Calculated properties

With mBEEF, we obtain for In2ZnSc(001) surface (Cmcm) (5.0 Å thick) (remark: doubtful: it includes the strain energy of another functional's geometry) a surface energy γ of 0.71 J/m^2.